First-principles data

Sc₂GaN₃ [P3̄m1] (under an applied pressure of 3 GPa) was studied in DFT-PBE (remark: without LO-TO splitting), where its highest zone-center phonon equals 642 cm⁻¹.
Pt₄GeSi₃ [R3m] was studied in PET-OMat-S (machine-learned potential) (remark: without LO-TO splitting), where its highest zone-center phonon equals 307 cm⁻¹.
Within MACE-MPA-0 (machine-learned potential), γ′-TiCo₃ (remark: without LO-TO splitting) is found to have a highest zone-center phonon of 282 cm⁻¹.
Within SevenNet-0+D3(BJ) (machine-learned potential), GaAlS3 [Cm] (remark: without LO-TO splitting) is found to have a highest zone-center phonon of 444 cm⁻¹.